According to r2SCAN+rVV10, rhombohedral Ba₈Pt₃Ag (space group R3̄m) has a minimum Ba–Pt interatomic distance of 3.11 angstrom and a minimum Ba–Ag interatomic distance of 3.28 angstrom.
At the r2SCAN level, the Mössbauer hyperfine parameters of 193Ir in tetragonal RuIr₂Zn (space group P4/mmm) shows an Ir isomer shift relative to Ir metal of 0.23 mm/s.
At the r2SCAN level, tetragonal Ti₄MnCo₅ (space group P4/mmm) shows a μ_0M_s of 0.70 T and a P(EF) of 64 %.
According to HSE06, monoclinic YCoFeO₅ (space group P2₁/c) has a size of the largest magnetic moment inside any iron atomic sphere of 3.85 μB and a size of the largest magnetic moment inside any cobalt atomic sphere of 0.97 μB.